At the PET-OMat-S+D3(BJ) (machine-learned potential) level, luzonite-type InGa3As4 shows a volume of 24 Å³ per atom. According to DFT (PBE), orthorhombic MgZn (space group Pmma) has a volume of 18 Å³ per atom. According to DFT (PBE), monoclinic Nb3Co3Ni5 (space group Cm) has a volume of 13 Å³ per atom. At the DFT (PBE) level, orthorhombic ZrTa3Si2Ge2 (space group Fmmm) shows a volume of 17 Å³ per atom.